| crystal | symmetry | system | functional | remark | result |
|---|---|---|---|---|---|
| GeSb₂Te₄ | R3m | hydrogen at an interstitial site (Hᵢ), at the allowed chemical potentials that minimize its formation energy | r2SCAN+rVV10 with HSE06 band edges | further charges may be stable | defect formation enthalpy with the Fermi energy at midgap 1.46 eV |
| Ba2MnS3 | Pnma | (001) surface, ending in Ba over S and, on the other side, ending in Mn over S | r2SCAN+rVV10 | - | mean specific surface energy 0.66 J/m2; mean direction-averaged surface stress (tensile positive) 0.5 N/m |
| RbNdMo2O8 | Pbcn | interstitial H | HSE06 | 4f levels left out | (+1/0) defect level above the top of the valence band 3.82 eV; (+1/0) defect level below the bottom of the conduction band 1.31 eV; (0/−1) defect level above the top of the valence band 4.83 eV; (0/−1) defect level below the bottom of the conduction band 0.30 eV |
| Ag₂O₃ | Fdd2 | nitrogen incorporated on the oxygen sublattice (N_O), 16b site (0.02, 0.33, 0.12) | r2SCAN with HSE06 band edges | - | number of singly occupied orbitals in the +1 charge state 0.00; number of singly occupied orbitals in the 0 charge state 1; number of singly occupied orbitals in the -1 charge state 0.00 |